Q: What does LDA+U give for KBiZr2O6 in R3?
A: The average electron effective mass is 0.58 m0.

Task: estimate the PBEsol result for ZrTiPd2Si2 in R3m (+2.4% biaxial strain in the (11-20) plane, other dimensions held) (remark: doubtful).
Answer: average electron effective mass 0.98 m0

Task: estimate the optB88-vdW result for Ba2Cd2AsSbF2 in P4mm.
Answer: average electron effective mass 0.20 m0

Q: What does rVV10 give for C2H9N4O4P in Cc (at 3 GPa) (remark: doubtful)?
A: The average electron effective mass is 3.79 m0.

Task: estimate the r²SCAN result for InAlSb2 in R3m.
Answer: average electron effective mass 0.06 m0

Task: estimate the SCAN result for indium vanadate (InVO4) in I41/a (lattice parameters set to ScVO4 values).
Answer: average electron effective mass 1.26 m0

Q: What does HSE06+D3 give for C4H4N8 in P21/c (at 1 GPa)?
A: The average electron effective mass is 1.58 m0.

Q: What does r²SCAN give for PbZnSeTe in Cc (remark: doubtful: this method may have relaxed the cell to another structure than the given one)?
A: The average electron effective mass is 0.31 m0.

Q: What does rVV10 give for C6H14N8NiO2 in P21/c?
A: The average electron effective mass is 1.63 m0.

Task: estimate the PBEsol result for Cd2SnZn2Te5 in Cm (ordered Cm structure with 53% unlike-atom pairs).
Answer: average electron effective mass 0.52 m0

Q: What does MS0 give for CuNCO in Cmcm?
A: The average electron effective mass is 0.55 m0.

Task: estimate the TASK result for lithium aluminum selenide (LiAlSe2) in I-42d (under uniaxial strain of -2.4% in the [100] direction, other dimensions fixed).
Answer: average electron effective mass 0.39 m0

Task: estimate the HSE06 result for scheelite-type LuVO4 in I41/a (-0.8% biaxial strain in the (001) plane).
Answer: average electron effective mass 2.03 m0

Task: estimate the LMBJ result for Rb3RhH6 in Fm-3m.
Answer: average electron effective mass 0.73 m0

Q: What does r²SCAN give for Pb2Hg2ZnTe5 in I-4m2?
A: The average electron effective mass is 0.36 m0.

Task: estimate the r²SCAN+D4 result for BiAsS3 in R3m.
Answer: average electron effective mass 0.33 m0

Q: What does GLLB-SC give for Pb2CdBr6 in P-31m?
A: The average electron effective mass is 1.01 m0.

Q: What does PBEsol+U+SOC give for GdCuO2 in R-3m (remark: doubtful)?
A: The average electron effective mass is 0.64 m0.

Q: What does LDA give for Sc2GeTe4 in Fd-3m (remark: doubtful)?
A: The average electron effective mass is 0.31 m0.

Q: What does PBEsol give for Al2PoTe2 in Imm2 (remark: doubtful)?
A: The average electron effective mass is 0.37 m0.

Task: estimate the LDA result for Hf2Sn3S4Se6 in P3m1 (ε_biax = +1.5% in the (0001) plane).
Answer: average electron effective mass 0.48 m0

Task: estimate the r²SCAN result for hafnium diselenide (HfSe2) in Pca21.
Answer: average electron effective mass 1.05 m0

Task: estimate the rVV10 result for C27H22N2O in P-1 (at 2 GPa).
Answer: average electron effective mass 2.00 m0

Task: estimate the MS0 result for C5H4N2O2 in P21/m (at 3 GPa) (remark: doubtful).
Answer: average electron effective mass 2.89 m0

Q: What does LDA give for Ca3SO6 in R-3?
A: The average electron effective mass is 0.90 m0.

Q: What does r²SCAN give for Rb2Ag2ZrSe4 in C222?
A: The average electron effective mass is 0.38 m0.

Q: What does TASK give for fluorosilane (SiH3F) in P21/c (sheared by +0.75% between the [001] and [010] axes)?
A: The average electron effective mass is 1.10 m0.

Q: What does rVV10 give for carbon tetrabromide (CBr4) in C2/c (at 8 GPa)?
A: The average electron effective mass is 1.31 m0.

Task: estimate the HSE06 result for ilmenite-type zinc metasilicate in R-3 (+2.4% uniaxial deformation along [0001]).
Answer: average electron effective mass 0.36 m0

Task: estimate the PBEsol result for MgSc2HfO6 in R3 (remark: doubtful).
Answer: average electron effective mass 2.28 m0

Task: estimate the PBEsol result for KNaPo in P4/nmm.
Answer: average electron effective mass 0.15 m0

Task: estimate the PBEsol result for ZnCd2HgS4 in I-42m.
Answer: average electron effective mass 0.09 m0